{"formula": "wurtzite GaN", "sg": "#186", "case": "complex of a N vacancy and Zn on the Ga site (V_N–Zn_Ga), spin state with total moment 1 μB for defect charge +1 and 0 μB for defect charge 0", "xc": "r2SCAN meta-GGA", "remark": "one charge is never the lowest (negative U); such barriers missed their lab check, and real ones can be far lower", "classical capture barrier from the configuration-coordinate curves (electron capture at charge +1) [eV]": 0.39, "classical capture barrier from the configuration-coordinate curves (hole capture at charge 0) [eV]": 0.07}
{"formula": "HfZrO4", "sg": "Pc", "case": "vacancy of Hf, net spin 0 μB at charge -2 and 1 μB at charge -3, in a metastable form at charge -3", "xc": "DD-r²SCAN", "remark": "a lower electronic state was found; one charge is never the lowest (negative U); one vibration describes it poorly; the host also self-traps holes; such barriers missed their lab check, and real ones can be far lower", "classical capture barrier from the configuration-coordinate curves (hole capture at charge -3) [eV]": 0.34}
{"formula": "rutile TiO₂", "sg": "#136", "case": "Pt on the Ti site (Pt_Ti), spin state with total moment 1 μB for defect charge +1 and 0 μB for defect charge 0", "xc": "HSE06 hybrid DFT", "remark": "depends on the cell's size; such barriers missed their lab check, and real ones can be far lower", "classical capture barrier from the configuration-coordinate curves (electron capture at charge +1) [eV]": 1.04, "Marcus capture barrier (electron capture at charge +1) [eV]": 1.14}
{"formula": "zinc-blende GaP", "sg": "F-43m", "case": "Pd on Ga's site, net spin 1 μB at charge -2 and 0 μB at charge -3", "xc": "DD-r²SCAN", "remark": "such barriers missed their lab check, and real ones can be far lower", "classical capture barrier from the configuration-coordinate curves (electron capture at charge -2) [eV]": 0.05, "Marcus capture barrier (electron capture at charge -2) [eV]": 0.04}